Relaxed structures from a DFT study of Al substituting for Hf at the (-111) twin boundary in monoclinic HfO2

They can include metastable forms and reference structures, such as a clean host or a free molecule. Learned potentials proposed many of the starting structures, and made any amorphous part.

A periodic cell (120 Hf and 240 O atoms), relaxed in r2SCAN:
360
Lattice="10.2331 -6.5272 0 9.9524 6.5272 0 3.0351 1.2752 31.4417" pbc="T T T"
O 6.095 -0.48 0.135
O 12.824 -0.48 0.135
O 9.319 6.046 0.135
O 7.736 -3.919 0.361
O 4.233 2.608 0.361
O 10.961 2.608 0.361
O 3.986 -1.763 0.563
O 10.715 -1.763 0.564
O 17.443 -1.763 0.564
Hf 4.161 0.398 0.617
Hf 10.889 0.398 0.618
Hf 17.617 0.398 0.619
Hf 5.994 -2.57 0.828
Hf 12.723 -2.57 0.829
Hf 9.217 3.957 0.829
Hf 9.511 -3.258 1.232
Hf 6.006 3.27 1.235
Hf 12.734 3.269 1.233
O 11.432 -4.129 1.329
Hf 0.982 0.356 1.343
Hf 7.711 0.356 1.343
Hf 14.439 0.356 1.343
O 7.927 2.399 1.329
O 14.655 2.399 1.328
O 7.924 -1.805 1.676
O 14.652 -1.805 1.678
O 11.147 4.722 1.677
O 9.231 -5.278 1.927
O 5.726 1.25 1.927
O 12.455 1.249 1.928
O 2.945 0.436 2.243
O 9.674 0.437 2.243
O 16.401 0.437 2.244
O 5.719 -2.12 2.887
O 12.447 -2.119 2.889
O 8.942 4.407 2.889
O 9.669 -2.953 3.272
O 6.164 3.575 3.274
O 12.892 3.575 3.272
O 0.746 0.147 3.514
O 7.475 0.147 3.513
O 14.203 0.147 3.515
Hf 7.656 -2.04 3.8
Hf 14.384 -2.039 3.803
Hf 10.877 4.487 3.802
O 7.497 -4.08 3.922
O 3.992 2.447 3.921
O 10.722 2.448 3.923
Hf 9.446 -4.997 4.073
Hf 5.942 1.529 4.074
Hf 12.671 1.53 4.075
Hf 2.7 0.888 4.242
Hf 9.428 0.888 4.243
Hf 16.156 0.888 4.245
O 4.646 0.001 4.417
O 11.375 0.002 4.418
O 18.102 0.002 4.417
Hf 4.46 -2.032 4.497
Hf 11.189 -2.031 4.498
Hf 7.683 4.497 4.501
O 11.419 -4.223 4.809
O 7.914 2.304 4.81
O 14.642 2.304 4.811
O 9.197 -1.138 5.006
O 15.924 -1.137 5.011
O 12.42 5.389 5.009
O 6.383 -1.93 5.391
O 13.112 -1.93 5.395
O 9.606 4.6 5.395
O 9.239 -4.543 6.063
O 5.734 1.988 6.063
O 12.464 1.986 6.066
O 2.931 1.164 6.431
O 9.661 1.165 6.433
O 16.387 1.166 6.434
O 10.94 -2.256 6.648
O 14.164 4.27 6.648
O 7.434 4.272 6.65
Hf 11.178 -4.449 6.956
Hf 7.674 2.078 6.956
Hf 14.4 2.078 6.961
O 7.483 0.043 7.067
O 14.211 0.042 7.072
O 10.707 6.57 7.075
Hf 2.702 -0.85 7.203
Hf 9.433 -0.848 7.205
Hf 16.156 -0.847 7.214
Hf 6.186 -1.51 7.394
Hf 12.913 -1.511 7.4
Hf 9.408 5.017 7.398
O 8.132 -2.401 7.524
O 14.862 -2.403 7.531
O 11.356 4.125 7.526
Hf 4.438 2.089 7.645
Hf 11.168 2.09 7.647
Hf 17.895 2.092 7.645
O 4.676 -0.103 7.952
O 11.41 -0.102 7.956
O 18.131 -0.102 7.955
O 12.686 -3.527 8.167
O 9.181 3.002 8.168
O 15.909 3.004 8.169
O 9.882 -4.34 8.535
O 6.378 2.179 8.536
O 13.107 2.182 8.544
O 2.509 -0.434 9.208
O 9.233 -0.427 9.198
O 15.952 -0.424 9.214
O 6.419 -1.224 9.586
O 13.153 -1.225 9.593
O 9.645 5.305 9.591
O 4.2 1.866 9.792
O 10.923 1.864 9.791
O 17.657 1.865 9.79
Hf 4.429 -0.337 10.103
Hf 11.171 -0.32 10.11
Hf 17.877 -0.326 10.1
O 10.976 -2.358 10.191
O 7.464 4.168 10.178
O 14.194 4.162 10.197
Hf 12.92 -3.249 10.359
Hf 9.412 3.279 10.355
Hf 16.14 3.281 10.359
Hf 9.679 -3.887 10.526
Hf 6.168 2.642 10.526
Hf 12.896 2.616 10.545
O 11.626 -4.811 10.672
O 8.116 1.723 10.679
O 14.855 1.723 10.687
Hf 7.961 -0.32 10.786
Hf 14.667 -0.31 10.822
Hf 11.188 6.205 10.796
O 8.144 -2.507 11.089
O 14.873 -2.499 11.094
O 11.369 4.018 11.086
O 5.947 0.591 11.326
O 12.676 0.597 11.336
O 19.408 0.592 11.324
O 3.177 -0.239 11.72
O 9.879 -0.239 11.688
O 16.625 -0.238 11.713
O 12.686 -2.826 12.36
O 9.166 3.743 12.351
O 15.902 3.757 12.356
O 9.903 -3.608 12.671
O 6.388 2.917 12.67
O 13.108 2.918 12.695
O 7.692 -0.556 12.922
O 10.928 5.973 12.92
O 14.418 -0.55 12.951
O 10.894 1.774 13.245
Hf 11.131 3.81 13.249
Hf 7.907 -2.716 13.26
Hf 14.642 -2.707 13.26
O 4.191 1.771 13.284
O 17.661 1.775 13.27
Hf 6.11 0.897 13.36
Hf 19.579 0.895 13.359
Hf 12.833 0.925 13.492
Hf 9.625 0.201 13.734
Hf 2.9 0.22 13.774
Hf 16.369 0.215 13.751
O 11.586 -0.642 13.924
Hf 11.458 -2.746 13.971
O 18.38 -0.593 14.03
Hf 7.958 3.768 13.977
Hf 14.678 3.766 13.971
O 4.904 -0.588 14.066
O 7.878 1.562 14.238
O 14.725 1.602 14.177
O 11.394 -4.977 14.252
O 9.504 -1.893 14.474
O 16.271 -1.879 14.464
O 12.743 4.633 14.498
O 6.623 -2.519 14.843
O 13.368 -2.479 14.827
O 9.869 4.03 14.819
O 9.778 1.022 15.609
O 16.535 1.027 15.636
O 3.065 1.052 15.644
O 12.572 1.598 15.562
O 5.816 2.093 15.867
O 19.27 2.079 15.881
O 11.42 -3.103 16.17
O 7.926 3.404 16.174
O 14.545 3.399 16.171
O 7.981 -0.832 16.316
O 14.732 -0.831 16.301
O 11.211 5.744 16.297
Hf 14.6 1.222 16.415
Hf 7.848 1.253 16.448
Hf 11.34 -5.238 16.463
Hf 9.456 -2.318 16.619
Hf 16.208 -2.312 16.622
Hf 12.721 4.374 16.666
Hf 6.166 -1.727 16.828
Hf 12.898 -1.71 16.836
Hf 9.396 4.799 16.819
O 10.909 -0.862 17.031
O 17.654 -0.867 17.026
O 4.176 -0.814 17.102
Hf 11.128 1.176 17.065
Hf 17.842 1.204 17.127
Hf 4.388 1.263 17.121
O 10.908 3.37 17.34
O 14.337 -3.12 17.424
O 17.547 3.393 17.417
O 6.293 0.326 17.64
O 13.048 0.34 17.683
O 19.755 0.321 17.656
O 9.093 1.348 18.03
O 15.808 1.341 18.049
O 12.576 -5.146 18.058
O 9.809 -2.886 18.593
O 6.309 3.648 18.596
O 13.047 3.647 18.592
O 9.13 4.469 18.942
O 12.606 -2.022 18.974
O 15.83 4.5 18.969
O 4.574 1.424 19.279
O 11.301 1.414 19.253
O 18.034 1.414 19.28
Hf 11.092 3.579 19.523
Hf 7.854 -2.923 19.551
Hf 14.583 -2.916 19.56
O 8.059 -0.876 19.595
O 14.79 -0.876 19.615
O 11.295 5.645 19.575
Hf 6.089 0.002 19.787
Hf 12.818 0.01 19.793
Hf 19.558 -0.006 19.785
Hf 2.6 0.684 19.985
Hf 9.332 0.683 19.973
Hf 16.058 0.684 19.983
Hf 11.087 -2.94 20.202
O 7.372 1.548 20.174
O 20.822 1.544 20.194
O 14.1 1.552 20.201
Hf 7.591 3.582 20.198
Hf 14.315 3.586 20.207
O 10.85 -0.755 20.518
O 17.589 -0.766 20.507
O 14.074 5.772 20.518
O 9.569 2.699 20.747
O 13.065 -3.82 20.756
O 16.293 2.706 20.754
O 9.15 -2.993 21.113
O 15.885 -3.002 21.114
O 12.367 3.528 21.104
O 6.308 -0.481 21.772
O 13.035 -0.487 21.782
O 19.77 -0.492 21.772
O 9.104 0.377 22.148
O 15.839 0.374 22.153
O 12.328 6.905 22.15
O 11.323 -2.728 22.366
O 7.824 3.797 22.361
O 14.546 3.8 22.365
Hf 11.089 -0.54 22.67
Hf 17.821 -0.543 22.665
O 11.285 1.502 22.748
O 18.014 1.501 22.749
Hf 14.313 5.99 22.669
O 4.554 1.503 22.752
Hf 12.832 -4.131 22.938
Hf 9.33 2.392 22.933
Hf 16.058 2.392 22.936
Hf 9.357 -3.482 23.102
Hf 5.854 3.045 23.103
Hf 12.579 3.046 23.098
O 14.131 -2.589 23.284
O 10.627 3.936 23.283
O 17.353 3.938 23.281
Hf 7.596 -0.547 23.363
Hf 14.324 -0.547 23.365
Hf 10.82 5.979 23.364
O 7.36 1.64 23.668
O 14.089 1.641 23.667
O 20.817 1.64 23.669
O 9.579 -1.463 23.881
O 16.312 -1.465 23.88
O 12.804 5.065 23.879
O 5.649 -0.604 24.254
O 12.377 -0.603 24.258
O 19.106 -0.605 24.254
O 13.038 -4.613 24.924
O 9.534 1.912 24.921
O 16.263 1.914 24.923
O 5.616 2.737 25.282
O 12.344 2.738 25.279
O 19.072 2.738 25.281
O 7.833 -0.328 25.514
O 14.563 -0.328 25.515
O 11.057 6.199 25.515
O 11.314 -2.634 25.847
Hf 7.596 1.855 25.834
Hf 14.324 1.855 25.834
Hf 21.052 1.855 25.835
O 7.81 3.893 25.847
O 14.538 3.893 25.846
Hf 9.355 -1.768 26.053
Hf 16.084 -1.769 26.052
Hf 12.579 4.758 26.052
Hf 12.592 -1.087 26.244
Hf 19.321 -1.087 26.243
Hf 15.816 5.441 26.243
O 10.622 -0.208 26.432
O 17.352 -0.208 26.429
O 13.847 6.319 26.429
Hf 4.1 1.84 26.492
Hf 10.829 1.839 26.49
Hf 17.557 1.84 26.492
O 14.108 -2.5 26.763
O 10.604 4.026 26.762
O 17.332 4.027 26.762
O 6.073 0.944 27.065
O 12.802 0.944 27.064
O 19.53 0.944 27.065
O 12.372 -4.733 27.444
O 8.868 1.794 27.442
O 15.597 1.794 27.443
O 9.602 -2.437 27.988
O 16.331 -2.437 27.988
O 12.826 4.091 27.987
O 12.38 -1.404 28.383
O 8.876 5.123 28.382
O 15.604 5.123 28.382
O 4.34 2.048 28.624
O 11.069 2.048 28.623
O 17.797 2.048 28.623
Hf 14.294 -2.294 28.925
Hf 10.789 4.233 28.924
Hf 17.517 4.233 28.924
O 7.771 -0.226 29.011
O 14.499 -0.226 29.011
O 10.995 6.301 29.012
Hf 5.781 0.636 29.208
Hf 12.509 0.636 29.208
Hf 19.238 0.636 29.208
Hf 9.208 1.227 29.418
Hf 15.936 1.227 29.419
Hf 22.664 1.227 29.42
Hf 10.83 -2.338 29.585
Hf 17.559 -2.338 29.585
Hf 14.054 4.189 29.585
O 10.679 -0.265 29.738
O 17.408 -0.265 29.737
O 13.903 6.262 29.737
O 7.252 2.031 29.87
O 13.98 2.031 29.87
O 20.709 2.031 29.87
O 12.856 -3.143 30.182
O 9.351 3.382 30.179
O 16.08 3.383 30.18
O 8.882 -2.136 30.41
O 15.611 -2.135 30.411
O 12.106 4.392 30.41
O 5.287 1.421 31.217
O 12.016 1.421 31.217
O 18.744 1.421 31.218

A periodic cell (1 Al, 119 Hf and 240 O atoms, charge -1), relaxed in r2SCAN:
360
Lattice="10.2331 -6.5272 0 9.9524 6.5272 0 3.0351 1.2752 31.4417" pbc="T T T"
O 1.623 0.71 0.014
O 8.35 0.711 0.016
O 15.08 0.711 0.016
O 9.998 -2.726 0.238
O 6.492 3.801 0.24
O 13.222 3.802 0.239
O 12.97 -0.571 0.449
Hf 9.92 -4.938 0.495
O 6.241 -0.571 0.452
Hf 6.414 1.59 0.495
Hf 13.144 1.591 0.496
O 9.466 5.956 0.452
Hf 8.247 -1.377 0.707
Hf 14.978 -1.378 0.706
Hf 11.472 5.15 0.708
Hf 5.036 -2.065 1.122
Hf 11.765 -2.066 1.12
Hf 8.26 4.461 1.119
O 6.955 -2.937 1.206
O 13.684 -2.937 1.205
Hf 3.237 1.547 1.222
Hf 9.966 1.548 1.223
Hf 16.696 1.548 1.223
O 10.18 3.59 1.206
O 3.447 -0.613 1.563
O 10.175 -0.614 1.561
O 16.905 -0.613 1.561
O 11.485 -4.086 1.81
O 7.979 2.441 1.81
O 14.708 2.441 1.811
O 8.704 -4.894 2.125
O 5.197 1.632 2.124
O 11.927 1.632 2.124
O 7.969 -0.935 2.773
O 14.699 -0.933 2.771
O 11.194 5.593 2.774
O 5.19 -1.764 3.16
O 11.92 -1.765 3.157
O 8.415 4.763 3.158
O 2.998 1.337 3.397
O 9.727 1.338 3.396
O 16.456 1.337 3.396
Hf 9.902 -0.851 3.686
Hf 16.633 -0.85 3.687
Hf 3.173 -0.85 3.689
O 9.749 -2.89 3.811
O 6.243 3.637 3.808
O 12.972 3.637 3.81
Hf 11.698 -3.808 3.96
Hf 8.192 2.719 3.959
Hf 14.922 2.719 3.961
Hf 8.454 -4.452 4.131
Hf 4.949 2.076 4.13
Hf 11.678 2.076 4.128
O 10.401 -5.337 4.298
O 6.895 1.19 4.297
O 13.626 1.19 4.298
Hf 6.71 -0.842 4.387
Hf 13.441 -0.843 4.384
Hf 9.934 5.686 4.388
O 6.94 -3.035 4.697
O 13.668 -3.035 4.697
O 10.164 3.493 4.696
O 4.717 0.051 4.895
O 11.447 0.051 4.889
O 18.175 0.051 4.891
O 8.631 -0.736 5.277
O 15.361 -0.739 5.278
O 11.855 5.792 5.282
O 7.981 3.171 5.948
O 11.489 -3.359 5.952
O 14.711 3.172 5.951
O 8.685 -4.176 6.319
O 11.909 2.35 6.316
O 5.178 2.35 6.319
O 6.459 -1.068 6.535
O 13.189 -1.068 6.532
O 9.683 5.461 6.535
Hf 6.694 -3.263 6.85
Hf 9.92 3.265 6.845
Hf 13.424 -3.263 6.851
O 3.002 1.229 6.964
O 9.73 1.23 6.958
O 16.458 1.229 6.954
Hf 4.945 0.34 7.104
Hf 11.681 0.339 7.091
Hf 18.405 0.342 7.106
Hf 1.702 -0.325 7.294
Hf 8.431 -0.324 7.287
Hf 15.161 -0.325 7.288
O 3.651 -1.217 7.411
O 10.379 -1.216 7.402
O 17.108 -1.216 7.409
Hf 10.192 -3.249 7.538
Hf 6.684 3.277 7.535
Hf 13.415 3.275 7.538
O 10.43 -5.442 7.846
O 6.919 1.083 7.842
O 13.656 1.084 7.842
O 8.205 -2.339 8.053
O 14.933 -2.339 8.053
O 11.429 4.187 8.051
O 12.129 -3.15 8.43
O 8.623 3.374 8.42
O 15.353 3.368 8.429
O 4.741 0.756 9.105
O 11.483 0.753 9.084
O 18.196 0.765 9.094
O 1.942 -0.04 9.481
O 8.666 -0.044 9.468
O 15.398 -0.043 9.473
O 9.947 -3.478 9.677
O 6.446 3.054 9.678
O 13.17 3.052 9.678
Hf 6.661 0.847 9.992
Hf 13.415 0.857 10.004
Hf 20.136 0.869 10.003
O 6.483 -1.181 10.077
O 13.222 -1.178 10.094
O 9.714 5.356 10.068
Hf 8.432 -2.062 10.249
Hf 15.165 -2.06 10.26
Hf 11.657 4.465 10.255
Hf 11.923 -2.725 10.441
Hf 8.414 3.833 10.417
Hf 15.137 3.803 10.438
O 13.88 -3.624 10.565
O 10.361 2.904 10.556
O 17.096 2.91 10.571
Hf 3.456 0.873 10.719
Hf 10.21 0.861 10.672
Hf 16.91 0.872 10.705
O 10.394 -1.326 10.974
O 17.119 -1.314 10.985
O 13.613 5.211 10.982
O 11.7 -4.746 11.225
O 8.196 1.772 11.199
O 14.919 1.78 11.221
O 5.42 0.946 11.613
O 12.127 0.95 11.579
O 18.849 0.943 11.577
O 8.191 -1.571 12.234
O 11.416 4.899 12.245
O 14.937 -1.616 12.252
O 12.145 -2.424 12.58
O 8.642 4.102 12.552
O 15.352 4.102 12.576
O 3.216 0.635 12.841
O 9.949 0.629 12.802
O 16.655 0.631 12.841
O 9.931 -3.565 13.125
Hf 10.153 -1.536 13.144
O 13.138 2.959 13.133
Hf 13.373 5.003 13.147
Hf 16.886 -1.524 13.172
Hf 8.364 2.069 13.227
O 6.456 2.955 13.166
Hf 11.865 -4.414 13.389
Hf 15.076 2.113 13.382
Hf 11.872 1.397 13.639
Hf 18.611 1.385 13.614
Hf 5.164 1.409 13.662
O 13.825 0.549 13.829
O 20.583 0.546 13.816
Hf 6.975 -1.583 13.858
Hf 13.707 -1.563 13.866
Hf 10.187 4.966 13.87
O 7.173 0.597 13.956
O 13.76 -3.751 14.079
O 16.971 2.789 14.055
O 10.094 2.735 14.15
O 5.057 -0.713 14.384
O 11.74 -0.728 14.388
O 18.494 -0.701 14.363
O 8.874 -1.331 14.72
O 15.605 -1.342 14.747
O 12.111 5.232 14.708
O 14.825 2.811 15.437
O 11.6 -3.707 15.454
O 5.356 2.226 15.545
O 12.027 2.246 15.496
O 18.781 2.171 15.501
O 8.044 3.354 15.821
O 6.86 -1.946 16.057
O 13.581 -1.936 16.06
O 10.181 4.613 16.061
O 16.97 0.329 16.198
O 3.526 0.391 16.158
O 10.227 0.394 16.194
Hf 13.633 -4.083 16.305
Hf 16.855 2.389 16.292
Hf 10.091 2.483 16.35
Hf 11.738 -0.989 16.547
Hf 18.439 -1.124 16.568
Hf 5.053 -0.957 16.559
Hf 8.428 -0.543 16.705
Hf 11.664 5.993 16.712
Hf 15.158 -0.549 16.788
O 19.923 0.315 16.933
O 13.134 0.382 16.912
Hf 10.171 -4.173 16.966
O 6.452 0.377 17.005
Hf 13.398 2.41 16.952
Hf 6.646 2.488 17.064
O 9.905 -1.982 17.215
O 13.18 4.572 17.225
O 16.585 -1.903 17.495
O 8.549 1.522 17.524
O 15.304 1.529 17.543
O 12.098 -4.998 17.556
O 4.612 2.535 17.93
O 18.08 2.48 17.906
O 11.351 2.564 17.916
O 12.059 -1.741 18.452
O 8.593 4.81 18.5
O 15.324 4.806 18.465
O 8.168 -0.882 18.82
O 14.658 -0.753 18.777
O 11.413 5.663 18.824
O 10.34 -3.959 19.132
O 13.567 2.58 19.128
O 6.887 2.658 19.203
Hf 10.127 -1.792 19.407
O 10.342 0.287 19.434
Hf 13.372 4.773 19.41
Al 17.1 -1.814 19.455
O 17.02 0.141 19.499
O 3.635 0.304 19.471
Hf 11.899 -5.336 19.663
Hf 15.082 1.111 19.666
Hf 8.37 1.185 19.659
Hf 18.276 1.756 19.822
Hf 11.606 1.857 19.848
Hf 4.911 1.929 19.857
O 16.382 2.68 20.031
O 13.166 -3.79 20.085
Hf 6.651 -1.802 20.071
Hf 13.388 -1.746 20.056
O 9.664 2.709 20.069
Hf 9.87 4.757 20.078
O 6.411 0.419 20.371
O 13.098 0.433 20.438
O 19.868 0.401 20.39
O 15.391 -2.557 20.548
O 8.605 -2.684 20.615
O 11.853 3.883 20.631
O 11.407 -1.824 20.976
O 7.924 4.663 20.951
O 14.659 4.677 20.977
O 8.587 0.695 21.645
O 15.289 0.731 21.677
O 11.81 7.226 21.653
O 18.106 1.541 22.018
O 4.658 1.573 22.014
O 11.37 1.567 22.036
O 6.873 -1.552 22.225
O 13.595 -1.54 22.233
O 10.094 4.982 22.237
Hf 6.635 0.642 22.52
Hf 20.09 0.639 22.532
O 10.332 -3.85 22.632
Hf 13.352 0.652 22.552
O 6.828 2.678 22.622
O 13.547 2.69 22.657
Hf 8.381 -2.961 22.787
Hf 15.114 -2.929 22.757
Hf 11.597 3.58 22.807
Hf 8.115 4.235 22.925
Hf 11.626 -2.297 22.954
Hf 14.85 4.23 22.97
O 9.67 -1.41 23.144
O 16.41 -1.401 23.142
O 12.902 5.128 23.15
Hf 3.145 0.646 23.23
Hf 9.864 0.636 23.234
Hf 16.592 0.636 23.232
O 13.135 -3.7 23.53
O 9.624 2.828 23.542
O 16.361 2.827 23.541
O 5.128 -0.277 23.744
O 11.845 -0.284 23.759
O 18.584 -0.282 23.753
O 7.917 0.571 24.122
O 14.649 0.571 24.143
O 21.381 0.575 24.127
O 15.304 -3.401 24.777
O 11.796 3.112 24.803
O 18.53 3.105 24.794
O 11.389 -2.603 25.154
O 7.882 3.926 25.157
O 14.612 3.926 25.159
O 3.379 0.861 25.384
O 10.099 0.86 25.388
O 16.834 0.861 25.39
Hf 13.37 -3.48 25.687
O 6.851 -1.448 25.73
O 13.576 -1.445 25.74
Hf 9.853 3.047 25.697
Hf 16.593 3.041 25.7
O 10.077 5.081 25.733
Hf 11.619 -0.582 25.922
Hf 18.349 -0.584 25.914
Hf 14.845 5.946 25.919
Hf 8.128 0.104 26.108
Hf 14.858 0.105 26.118
Hf 11.354 6.633 26.109
O 6.16 0.983 26.29
O 12.886 0.983 26.304
O 19.62 0.98 26.297
Hf 6.359 3.032 26.346
Hf 9.871 -3.5 26.357
Hf 13.089 3.029 26.364
O 9.644 -1.311 26.637
O 16.371 -1.308 26.638
O 12.869 5.219 26.639
O 11.846 -4.395 26.937
O 8.337 2.13 26.938
O 15.067 2.133 26.943
O 14.636 -3.553 27.309
O 11.129 2.979 27.319
O 17.861 2.977 27.317
O 11.859 -1.237 27.87
O 18.591 -1.238 27.865
O 15.086 5.292 27.865
O 7.912 -0.212 28.257
O 14.642 -0.212 28.266
O 11.138 6.316 28.26
O 10.109 -3.286 28.495
O 6.603 3.242 28.49
O 13.332 3.242 28.499
Hf 9.826 -1.101 28.796
Hf 16.557 -1.103 28.795
Hf 13.05 5.427 28.797
O 3.302 0.967 28.894
O 10.028 0.966 28.895
O 16.758 0.967 28.895
Hf 8.039 1.829 29.073
Hf 14.769 1.827 29.08
Hf 21.498 1.828 29.074
Hf 4.739 2.425 29.286
Hf 11.465 2.423 29.29
Hf 18.196 2.422 29.29
Hf 13.09 -1.143 29.461
Hf 9.586 5.385 29.458
Hf 16.315 5.385 29.459
O 6.21 0.931 29.61
O 12.937 0.93 29.614
O 19.668 0.93 29.613
O 13.013 -3.303 29.747
O 9.507 3.224 29.748
O 16.237 3.224 29.749
O 8.387 -1.959 30.048
O 15.117 -1.963 30.047
O 11.611 4.571 30.051
O 11.139 -0.943 30.292
O 17.869 -0.942 30.29
O 14.365 5.586 30.291
O 7.542 2.612 31.098
O 14.272 2.612 31.099
O 21.001 2.612 31.099
